Simulation summary

At the r2SCAN meta-GGA level, interstitial In in In2Mo3O12 (Pbcn) shows a binding energy of one added In atom of -1.37 eV, a volume that one added In atom takes up of 15.5 Å³ and a change of the cell's net moment with one In atom added of 1 μB.